Calculated properties

Hf4CN3 (Cmmm) was studied in r2SCAN meta-GGA (remark: doubtful), where its ΔH$_f$ equals -1.84 eV atom⁻¹.
ordered Mg$_{0.5}$Zn$_{0.5}$O (P3m1, #156) ((0001) plane strained biaxially by +2.4%) was studied in DFT (PBE), where its lowest zone-centre optic mode frequency (negative when imaginary) equals 139.7 cm^-1 and its average ε$_∞$ equals 3.840.
Within DFT (PBE), HgLu (Pm$\bar{3}$m, #221) (same cell size and shape as LuAu) is found to have a density of states within about 0.2 eV of the Fermi energy of 0.697 states/eV per atom, a Fermi velocity averaged over the Fermi surface of 5.112 10⁵ m/s, a G$_{VRH}$ of 38.39 GPa, a polycrystalline Young's modulus (Hill) of 103.4 GPa, a C11 of 140.7 GPa and a C12 of 98.99 GPa.
Within DFT (PBEsol), TiZrHfN$_3$ (P3m1, #156) is found to have a cell parameter a of 3.140 Å, a cell parameter along the c axis of 7.638 Å, a ρ of 9.159 g/cm3 and an average nearest-neighbour interatomic distance of 2.194 Å.
Within DFT (PBE), TaZrSi$_2$ (R$\bar{3}$m, #166) is found to have a cell volume per atom of 18.3 Å^3/atom.
Within DFT (PBEsol), CuNa$_3$I$_4$ (P$\bar{4}$3m, #215) (remark: doubtful: it includes the strain energy of another functional's geometry) is found to have a ΔH$_f$ of -1.04 eV atom⁻¹.
Within DFT-LDA, V$_3$Ta$_5$N$_8$ (Fmm2, #42) (shear strain of +2.25% between the [001] and [100] directions) is found to have a density of states within about 0.4 eV of the Fermi energy of 0.136 states/eV per atom.
AlAuY$_2$Te$_5$ (P3m1, #156) ((10$\bar{1}$0) plane strained biaxially by +2.4%) was studied in rev-vdW-DF2, where its cell volume per atom equals 30.7 Å^3/atom.
ordered LiCl$_{0.5}$Br$_{0.5}$ (P3m1, #156) ((0001) plane strained biaxially by +1%) was studied in B3LYP, where its computed VBM–CBM gap equals 6.83 eV.
Within r2SCAN meta-GGA, Nb$_2$VN$_3$ (C2/m, #12) is found to have a ρ of 7.609 g/cm3, an average nearest-neighbour interatomic distance of 2.091 Å, a cell parameter a of 13.21 Å, a b-axis length of 3.052 Å, a cell parameter along the c axis of 6.181 Å and a conventional unit cell angle β of 102.5 deg.
MnVAsBi (P3m1) was studied in DFT (PBEsol), where its cell volume per atom equals 18.0 Å^3/atom.
Hg$_3$Te$_2$S (P$\bar{3}$m1, #164) was studied in SevenNet-l3i5 (machine-learned potential), where its cell volume per atom equals 26.5 Å^3/atom.
Within DFT (PBE), SrCaFe2O6 (P4/mmm) is found to have a cell parameter a of 3.820 Å, a cell parameter along the c axis of 7.626 Å, a ρ of 5.005 g/cm3, an average nearest-neighbour interatomic distance of 2.058 Å, a shortest bond length from Ca to its first coordination sphere of 2.661 Å and a longest Ca bond length in the first coordination shell of 2.701 Å.
A sheet of WHfS3Se (on the lattice of WMoS3Se) was studied in DFT (PBEsol), where its density of states within about 0.2 eV of the Fermi energy equals 0.490 states/eV per atom.
ZnCd$_2$Se$_3$ (P3m1, #156) was studied in r2SCAN meta-GGA, where its bulk modulus B equals 55 GPa.
Within r2SCAN meta-GGA, Pd$_5$PtFe$_6$ (P4/mmm, #123) is found to have a magnetic moment per atom of 1.74 μB/atom.
Within PBE0, Sn2SiGeO8 (P1) (+1.6% biaxial strain in the (010) plane, other dimensions held) is found to have a computed VBM–CBM gap of 5.00 eV.
Ru$_3$Te$_5$Se (Cm, #8) was studied in r2SCAN meta-GGA (remark: doubtful: the gap is so narrow that the bands may be crossed or inverted), where its computed E$_g$ (direct) equals 0.338 eV.
Within mBJ, ordered Si$_{0.5}$Ge$_{0.5}$ (Pmma, #51) (shear strain of +1.8% between the [010] and [100] directions) is found to have a computed E$_g$ (direct) of 1.228 eV.
Within DFT (PBEsol), Ga$_2$InAsSb$_2$ (P3m1, #156) (shear strain of +2.25% between the [0001] and [1$\bar{1}$00] directions) is found to have a density of states within about 0.2 eV of the Fermi energy of 0.076 states/eV per atom, a ΔE vs. the undeformed cell of 1.140 meV atom⁻¹ and a shear stress τ of 0.571 GPa.
ordered Ga$_{0.25}$Al$_{0.75}$N (P3m1, #156) (under uniaxial strain of +0.8% in the [0001] direction) was studied in DFT (PBEsol), where its ΔE vs. the undeformed cell equals 0.581 meV atom⁻¹ and its uniaxial stress (tension positive) equals 2.526 GPa.
Sn3Si5 (P-43m) was studied in PET-OMAD-S (machine-learned potential) (remark: without LO-TO splitting), where its highest-frequency Γ mode without LO–TO splitting equals 418 cm^-1.
Within MACE-MPA-0+D3(BJ) (machine-learned potential), In3Ga5TeSe7 (Cm) (+0.8% biaxial strain in the (100) plane) is found to have a cell volume per atom of 27.7 Å^3/atom.
Within DFT (PBEsol), Cu$_2$MgSe$_2$ (P$\bar{4}$m2, #115) (remark: without LO-TO splitting) is found to have a highest-frequency Γ mode without LO–TO splitting of 287 cm^-1.
TaTiC$_2$ (R$\bar{3}$m, #166) ((0001) biaxial strain, ε$_∥$ = +1%, ε$_⊥$ = 0) was studied in SevenNet-0 (machine-learned potential), where its ΔE vs. the undeformed cell equals 3.968 meV atom⁻¹ and its average in-plane stress (tensile positive) equals 5.791 GPa.
Within PET-OMAD-S (machine-learned potential), Ir$_3$WO$_8$ (R$\bar{3}$, #148) ((0001) biaxial strain, ε$_∥$ = +2.4%, ε$_⊥$ = 0) is found to have a ΔE vs. the undeformed cell of 21.69 meV atom⁻¹ and an average in-plane stress (tensile positive) of 14.20 GPa.
ordered W$_{0.5}$Mo$_{0.5}$N (P$\bar{3}$m1, #164) ((10$\bar{1}$0) plane strained biaxially by -1%) was studied in MACE-MPA-0 (machine-learned potential), where its ΔE vs. the undeformed cell equals 5.264 meV atom⁻¹ and its average in-plane stress (tensile positive) equals -8.529 GPa.
Within PBE0@PBE, Zn3SiO5 (P4/nmm) is found to have a computed E$_g$ (direct) of 4.185 eV.
Within DFT (PBEsol), GaAlN2 (P3m1) is found to have a harmonic average of the effective mass of holes over crystal directions of 0.678 m_e.
SnIn$_3$Cu$_2$Au$_2$ (Pmm2, #25) ((010) plane strained biaxially by -1%) was studied in DFT (PBE), where its cell volume per atom equals 20.4 Å^3/atom.
ZnCaNa$_2$F$_6$ (P4/mmm, #123) was studied in HSE06@PBE, where its computed E$_g$ (direct) equals 6.885 eV.
PtMoSe$_4$ (Cmmm, #65) was studied in WC, where its density of states within about 0.2 eV of the Fermi energy equals 0.832 states/eV per atom, its electron spin polarization in an energy window around E$_F$ equals -4.29 % and its maximum spin magnetic moment on a single atom equals 0.503 μB.